Compound	Symmetry	Functional	Result
Ba2AgAu7	P-4m2, tetragonal	DFT-r2SCAN	nearest neighbours (Au–Au) 2.66 Å; nearest neighbours (Ag–Au) 2.78 Å; nearest neighbours (Ba–Au) 3.46 Å
KBaCrS4	P2_1/m, monoclinic	r2SCAN+rVV10	nearest neighbours (Cr–S) 2.10 Å; nearest neighbours (Ba–S) 3.12 Å; nearest neighbours (K–S) 3.27 Å
Fe6Ge5	C2/m, monoclinic	DFT-r2SCAN	nearest neighbours (Fe–Fe) 2.34 Å; nearest neighbours (Fe–Ge) 2.41 Å
CuZnP	P3m1, trigonal	DFT-r2SCAN	nearest neighbours (Cu–P) 2.26 Å; nearest neighbours (Zn–P) 2.32 Å
NiCo4S8	F-43m, cubic	DFT-r2SCAN	nearest neighbours (Ni–S) 2.16 Å; nearest neighbours (Co–S) 2.20 Å
Li3Ce2USe6	C2/m	DFT-r2SCAN	nearest neighbours (Li–Se) 2.88 Å; nearest neighbours (U–Se) 2.94 Å; nearest neighbours (Ce–Se) 2.98 Å
Cs2Ni3Te4	Fmmm, orthorhombic	r2SCAN+rVV10	nearest neighbours (Ni–Te) 2.50 Å; nearest neighbours (Cs–Te) 3.83 Å
Dy2MgSi2	P4/mbm, tetragonal	DFT-r2SCAN	nearest neighbours (Si–Si) 2.38 Å; nearest neighbours (Mg–Si) 2.86 Å; nearest neighbours (Dy–Si) 2.95 Å
Zr4AlGeC2	P-6m2, hexagonal	DFT-r2SCAN	nearest neighbours (Zr–C) 2.30 Å; nearest neighbours (Zr–Ge) 2.91 Å; nearest neighbours (Zr–Al) 3.04 Å
Sr2TaWO6	Fm-3m	r2SCAN+U	nearest neighbours (Ta–O) 1.97 Å; nearest neighbours (W–O) 2.08 Å; nearest neighbours (Sr–O) 2.86 Å
Ni7InAs2	I4/mmm	DFT-r2SCAN	nearest neighbours (Ni–As) 2.30 Å; nearest neighbours (Ni–In) 2.63 Å; nearest neighbours (Ni–Ni) 2.63 Å
C10H8BCl2N2	P-1, triclinic	r2SCAN+rVV10	nearest neighbours (C–H) 1.08 Å; nearest neighbours (C–N) 1.35 Å; nearest neighbours (C–C) 1.37 Å; nearest neighbours (B–N) 1.51 Å; nearest neighbours (B–Cl) 1.86 Å
LaMg11Rh	C2/m, monoclinic	DFT-r2SCAN	nearest neighbours (Mg–Rh) 2.78 Å; nearest neighbours (Mg–Mg) 2.84 Å; nearest neighbours (La–Mg) 3.55 Å
Ca2Ge2Bi	P4/mbm	r2SCAN+rVV10	nearest neighbours (Ge–Ge) 2.47 Å; nearest neighbours (Ge–Bi) 3.06 Å; nearest neighbours (Ca–Ge) 3.13 Å
BaLa2BeS5	P2_1/c, monoclinic	DFT-r2SCAN	nearest neighbours (Be–S) 2.07 Å; nearest neighbours (La–S) 2.85 Å; nearest neighbours (Ba–S) 3.19 Å
Li3Pd3Zn2	R3m, rhombohedral	DFT-r2SCAN	nearest neighbours (Li–Pd) 2.58 Å; nearest neighbours (Pd–Zn) 2.58 Å; nearest neighbours (Li–Zn) 2.61 Å
TlTbS2	R-3m, rhombohedral	r2SCAN+rVV10	nearest neighbours (Tb–S) 2.76 Å; nearest neighbours (Tl–S) 3.21 Å
Mg5InAl	C2/c, monoclinic	DFT-r2SCAN	nearest neighbours (Mg–Al) 2.85 Å; nearest neighbours (Mg–In) 2.85 Å; nearest neighbours (Mg–Mg) 2.95 Å
La8CoIr2	C2/m	DFT-r2SCAN	nearest neighbours (La–Co) 2.55 Å; nearest neighbours (La–Ir) 2.80 Å
C20H18N8NiS4	P-1, triclinic	r2SCAN+rVV10	nearest neighbours (N–H) 1.02 Å; nearest neighbours (C–H) 1.08 Å; nearest neighbours (C–N) 1.16 Å; nearest neighbours (C–C) 1.37 Å; nearest neighbours (C–S) 1.73 Å; nearest neighbours (Ni–S) 2.15 Å
Ca2Mg3Cu2Ga	Cm	DFT-r2SCAN	nearest neighbours (Cu–Ga) 2.48 Å; nearest neighbours (Mg–Cu) 2.60 Å; nearest neighbours (Ca–Cu) 2.77 Å
Na4Be2SnSi6O18·2H2O	C2/c, monoclinic	DFT-r2SCAN	nearest neighbours (H–O) 0.98 Å; nearest neighbours (Be–O) 1.58 Å; nearest neighbours (Si–O) 1.59 Å; nearest neighbours (Sn–O) 2.04 Å; nearest neighbours (Na–O) 2.36 Å
MgAg6Zn	P4/mmm	DFT-r2SCAN	nearest neighbours (Ag–Ag) 2.85 Å; nearest neighbours (Ag–Zn) 2.86 Å; nearest neighbours (Mg–Ag) 2.89 Å
SrCaTiNbO6	F-43m, cubic	r2SCAN+U	nearest neighbours (Ti–O) 1.96 Å; nearest neighbours (Nb–O) 1.99 Å; nearest neighbours (Ca–O) 2.79 Å; nearest neighbours (Sr–O) 2.79 Å